Computed values

* tetragonal CdSeTeZn [P-4m2, tetragonal], 2 + 2 superlattice: PET-OMat-S (machine-learned potential) mean atomic volume 30 Å³/atom
* CuPt-ordered AsGa2Sb [R3m, rhombohedral]: PET-OMAD-S (machine-learned potential) mean atomic volume 26 Å³/atom
* trigonal CdSSeSn [P3m1, trigonal], 3 + 3 superlattice: DFT-PBEsol mean atomic volume 23 Å³/atom
* hexagonal zirconium niobium nitride ZrNbN2 [P-6m2, hexagonal]: PET-OMat-S (machine-learned potential) mean atomic volume 11 Å³/atom
* orthorhombic Bi3La2SbY2 [Pmm2, orthorhombic], 2 + 2 superlattice: DFT-PBE mean atomic volume 34 Å³/atom
* trigonal magnesium tin iodide MgSn2I6 [P-31m, trigonal]: DFT (LDA) mean atomic volume 36 Å³/atom
* KTlPb2I6 [Amm2], 1 + 1 superlattice: DFT-r2SCAN mean atomic volume 43 Å³/atom
* orthorhombic Ga4NP3 [Amm2, orthorhombic]: PET-OMAD-S (machine-learned potential) mean atomic volume 18 Å³/atom